DFT results

r2SCAN+rVV10 predicts that the reaction Ge2H6(g) → GeH3* + GeH3* (dissociative adsorption; GeH3 goes to the Si atom and GeH3 to the Ge atom) at the two atoms of one dimer (bare Si and bare Ge) on otherwise hydrogen-covered silicon (001)-(2×1) surface (surface supercell of 2.36 nm²) (remark: this method missed its lab check on barriers; a lower path may exist) has an activation barrier (from the adsorbed state) of 0.74 eV, a transition-state energy (relative to the separated reactants) of 0.19 eV and an overall barrier (largest rise from any state to a later one) of 0.74 eV. RPBE//r2SCAN+rVV10 predicts that the reaction SiCl2(g) + Cl* → SiCl3* (insertion in a surface bond) at a surface Si atom on chlorine-terminated Si(001)-2×1 surface, in-plane strain −1.5% (positive = tensile) (surface supercell of 2.29 nm²) (remark: not checked against measurements) has an activation barrier (from the adsorbed state) of 0.90 eV, a transition-state energy (relative to the separated reactants) of 1.06 eV, a reverse barrier of 1.20 eV and an overall barrier (largest rise from any state to a later one) of 1.06 eV. ωB97M-V//r2SCAN+rVV10 gives the reaction N-H* + Ta(NMe2)5 → N-Ta(NMe2)4* + HNMe2 (Ta(NMe2)5 = pentakis(dimethylamido)tantalum) on amorphous Si3N4 with 4.3 NH2 and 4.3 NH per nm² (1.16 nm² cell) (remark: r2SCAN+rVV10 missed its lab check on barriers; its edge-sharing tetrahedra may be unusually reactive; one patch of a glass that a learned potential made; the slab has a lower form) an activation barrier (from the adsorbed state) of 0.71 eV and a transition-state energy (relative to the separated reactants) of -0.49 eV. r2SCAN+rVV10 gives the reaction O-H* + Ru(PhEt)(Et-chd) → O-Ru(PhEt)(Et-chd·H)* (Ru(PhEt)(Et-chd) = (1-ethyl-1,4-cyclohexadiene)(ethylbenzene)ruthenium) at a full inhibitor layer of (dimethylamino)trimethylsilane (bound by SiMe3(NMe2) + H* → SiC3H9* + C2H7N; 0.7 per nm²) on model SiOCH: methylated a-SiO2, 2.8 Si-CH3 nm⁻², 1.4 OH nm⁻² (supercell area of 1.45 nm²) (remark: not checked against measurements; a spectator ligand has slipped on or left its metal; crowded by its periodic images; one patch of a glass that a learned potential made; the slab may have a lower form) an activation barrier (from the adsorbed state) of 2.14 eV. r2SCAN+rVV10 predicts that the reaction GeH4(g) → GeH3* + H* (dissociative adsorption) at the two atoms of one dimer (bare Si and bare Si) on bare Si0.25Ge0.75(001)-2×1 surface, epitaxially strained to silicon (−3.0%) (surface supercell of 2.36 nm²) (remark: this method missed its lab check on barriers; one random arrangement of the alloy; other bonds change too; the saddle covers only part of the step) has an activation barrier (from the adsorbed state) of 0.42 eV and a transition-state energy (relative to the separated reactants) of 0.00 eV. HSE06-D3(BJ)//r2SCAN+rVV10 gives the reaction O-H* + Si(nBu)(OH)3 → O-Si(nBu)(OH)2* + H2O (Si(nBu)(OH)3 = butyltrihydroxysilane) on amorphous Al2O3 with 7.2 OH per nm² (1.11 nm² cell) (remark: r2SCAN+rVV10 missed its lab check on barriers; a lower path may exist; one patch of a glass that a learned potential made; the saddle covers only part of the step; the slab has a lower form) an activation barrier (from the adsorbed state) of 1.26 eV and a transition-state energy (relative to the separated reactants) of -0.80 eV. HSE06-D3(BJ)//r2SCAN+rVV10 predicts that the reaction [C4H9O3P]H* + Ru(EtCp)2 → [C4H9O3P]Ru(EtCp)* + EtCpH (Ru(EtCp)2 = bis(ethylcyclopentadienyl)ruthenium) at a full inhibitor layer of butylphosphonic acid (bound by BuPO3H2 + OH* → PC4H10O3* + H2O; 5.6 per nm²) on Cu2O(100) with 5.6 bridging OH/nm² (model of native copper oxide) (supercell area of 1.43 nm²) (remark: not checked against measurements; a surface atom is drawn up, over an unknown barrier; crowded by its periodic images; from a constrained structure, not a true saddle) has an activation barrier (from the adsorbed state) of 8.73 eV. r2SCAN+rVV10 gives the reaction [C5H7O2]* + Ru(tmm)(CO)3 → [C5H7O2]Ru(tmm)(CO)2* + CO (Ru(tmm)(CO)3 = tricarbonyl(trimethylenemethane)ruthenium) at a full inhibitor layer of acetylacetone (enol) (bound by Hacac → C5H7O2* + ½ H2; 3.4 per nm²), less one molecule per cell, on pristine (100) surface of TiN (supercell area of 1.78 nm²) (remark: not checked against measurements; a structure isn't fully relaxed; from a constrained structure, not a true saddle; its electronic state is in doubt) an activation barrier (from the adsorbed state) of 2.32 eV.